Calculated properties

- low-cristobalite SiO2(101) (single-silanol coverage: 4.9 nm⁻²), band of the O-H stretch of OH bonded to Hf (the 3rd highest in wavenumber of 3 such; one mode per cell) at the reacting site after the step O-HfCl(OH)2* + H2O → O-Hf(OH)3* + HCl (earlier: HfCl4 binds at O-H and loses Cl as HCl, then H2O replaces the grafted group's Cl with OH, releasing HCl (twice)), cell area 1.6 nm²: DFT (PBEsol) (remark: not checked against measurements; the product may have lower forms; rough, from few k-points) infrared intensity (per cell, summed over both in-plane directions) 44 km/mol
- monoclinic HfO2 (P21/c), Nb on Hf's site next to interstitial O, charge 0, spin 1/2, about C1 symmetry, nucleus: Hf with 8 O at 2.06 to 2.34 Å, 2.11 Å from the atom with the most spin: HSE06 hybrid DFT (remark: this charge is never the stable one) net spin on the atom (in its Voronoi cell) -0.015 electrons, net s spin on the atom (in its PAW sphere) -0.001 electrons, net p spin on the atom (in its PAW sphere) -0.001 electrons, net d spin on the atom (in its PAW sphere) -0.015 electrons
- reaction HCOOH* → HCO* + OH* on Rh(211) precovered with 1.7 (Cp) per nm², surface cell area 1.78 nm²: optB88-vdW//rev-vdW-DF2 (remark: the same calculation in rev-vdW-DF2 missed its lab check on clean surfaces' barriers; the search may have missed a lower arrangement of the layer; the clean surface's cell may differ in width) energy of the transition state less that on the clean surface, both relative to the gas -0.03 eV